{"compound": "ordered Sc0.25Al0.75N", "space_group": "Cm", "method": "r2SCAN+rVV10", "compression modulus [GPa]": 189}
{"compound": "Na2PtSe2", "space_group": "Cmc21", "method": "r2SCAN", "net magnetization [μB/atom]": 0.00}
{"compound": "InAl3P4", "space_group": "P63mc", "method": "r2SCAN", "D_calc [g/cm³]": 3.06, "formation energy ΔEcp relative to the most competing phases [meV atom⁻¹]": 11, "cohesive energy [eV atom⁻¹]": 3.99}
{"compound": "Tl2Cd7Te10 (10-3)", "space_group": "C2", "method": "r2SCAN+rVV10", "surface formation energy [J m⁻²]": 0.37}
{"compound": "HgAl2SiAs4", "space_group": "I-4", "method": "HSE06 with spin-orbit coupling", "ΔEg (smallest vertical gap minus band gap, HSE06 with SOC) [eV]": 0.00, "HSE06 band gap reduction due to spin-orbit coupling [eV]": 0.12}
{"compound": "Cu2ReBr6", "space_group": "P21/c", "method": "HSE06", "theoretical bandgap [eV]": 1.82}
{"compound": "Ni16GaSi31", "space_group": "R3m", "method": "r2SCAN", "E_form [eV atom⁻¹]": -0.30}
{"compound": "BaCuP", "space_group": "P63/mmc", "method": "r2SCAN+rVV10", "E_form [eV atom⁻¹]": -0.90}
{"compound": "ScHf3N4 (100)", "space_group": "Pm-3m", "method": "r2SCAN", "surface formation energy [J m⁻²]": 1.62}
{"compound": "alpha-NaFeO2", "space_group": "R-3m", "lab value": "formation enthalpy -698 kJ/mol, or -1.81 eV/atom (trigonal, 298 K)", "method": "r2SCAN", "E_form [eV atom⁻¹]": -1.74}
{"compound": "Ba6Ga10Al2O23(O2)", "space_group": "P1", "method": "derived from HSE06, and from the study of self-trapping (r2SCAN, with the carrier's self-interaction removed), with any spin-orbit correction", "theoretical bandgap with any SOC correction, minus the depth of the hole polaron level [eV]": 1.81}
{"compound": "ilmenite NaBiO3 (0001)", "space_group": "R-3", "method": "r2SCAN", "surface formation energy [J m⁻²]": 0.33}
{"compound": "LiSr2AgSe2F2", "space_group": "P-4m2", "method": "HSE06", "E_form [eV atom⁻¹]": -2.40}
{"compound": "La12BiMg3Al5Se27", "space_group": "P3", "method": "r2SCAN", "D_calc [g/cm³]": 5.45, "formation energy ΔEcp relative to the most competing phases [meV atom⁻¹]": 37, "cohesive energy [eV atom⁻¹]": 4.79}
{"compound": "Bi13O20", "space_group": "I23", "method": "r2SCAN", "D_calc [g/cm³]": 9.17, "formation energy ΔEcp relative to the most competing phases [meV atom⁻¹]": 24, "cohesive energy [eV atom⁻¹]": 3.87}
{"compound": "HgSi2O4", "space_group": "F-43m", "method": "r2SCAN", "D_calc [g/cm³]": 5.07, "cohesive energy [eV atom⁻¹]": 5.45}
{"compound": "Cs2ZnSnSe4", "space_group": "P2/c", "method": "HSE06", "theoretical bandgap [eV]": 2.83}
{"compound": "NaCaMnV2(PO4)3", "space_group": "C2/c", "method": "r2SCANh", "theoretical minimum direct energy gap [eV]": 2.83, "D_calc [g/cm³]": 3.71, "formation energy ΔEcp relative to the most competing phases [meV atom⁻¹]": 9}
{"compound": "Th2NiN", "space_group": "Cmcm", "method": "LDA", "compression modulus [GPa]": 136}
{"compound": "YSb3O6", "space_group": "R-3", "method": "HSE06", "theoretical minimum direct energy gap [eV]": 3.80, "theoretical Eg^SOC [eV]": 3.67, "D_calc [g/cm³]": 5.48, "formation energy ΔEcp relative to the most competing phases [meV atom⁻¹]": 123}
{"compound": "Tl4Ru4O13", "space_group": "Pmma", "method": "r2SCAN", "net magnetization [μB/atom]": 0.00}
{"compound": "Cd2ZnBeTe4", "space_group": "I-42m", "method": "HSE06+D3", "E_form [eV atom⁻¹]": -0.45}
{"compound": "YBi3(AsO4)4", "space_group": "P-4", "method": "DD-RSH-CAM with spin-orbit coupling", "theoretical bandgap [eV]": 5.06}
{"compound": "Si3O3(PO4)2 (0001)", "space_group": "P-3c1", "method": "r2SCAN+rVV10", "surface formation energy [J m⁻²]": 1.47}
{"compound": "PaPt3 (0001)", "space_group": "P63/mmc", "system": "slab: large", "method": "the study of adsorption in BEEF-vdW (on RPBE's structures)", "BEEF-vdW ensemble spread of the C* binding energy [eV]": 0.49, "BEEF-vdW ensemble spread of the O* binding energy [eV]": 0.21, "spread of the difference between the C* and O* binding energies across the BEEF-vdW ensemble [eV]": 0.54}
{"compound": "Be15NiSe16", "space_group": "C2/m", "method": "r2SCANh", "net magnetization [μB/atom]": 0.00}
{"compound": "La2YThN4", "space_group": "P2/m", "method": "r2SCAN, for its lowest face", "specific surface energy [J m⁻²]": 0.87, "work function [eV]": 1.45}
{"compound": "Hf3Zr2TaC4N2 (001)", "space_group": "Pmma", "system": "slab: large", "method": "r2SCAN", "CO adsorption energy (r2SCAN) [eV]": -0.74}
{"compound": "Y12Ga3O5", "space_group": "Ia-3d", "method": "r2SCAN", "D_calc [g/cm³]": 5.05, "formation energy ΔEcp relative to the most competing phases [meV atom⁻¹]": 106, "cohesive energy [eV atom⁻¹]": 5.36, "Fermi-level density of states [per eV per atom]": 0.43}
{"compound": "V5S6 (001)", "space_group": "C2/m", "method": "r2SCAN", "Ead (intact H2O, r2SCAN) [eV]": -0.88}
{"compound": "ZrNb5C6", "space_group": "C2/m", "method": "r2SCAN", "net magnetization [μB/atom]": 0.00}
{"compound": "CaV2O4", "space_group": "Fddd", "system": "neutral vanadium vacancy defect (Va_V)", "method": "r2SCAN+U", "total magnetic moment difference (cell with one vacancy minus perfect cell) [μB]": 3}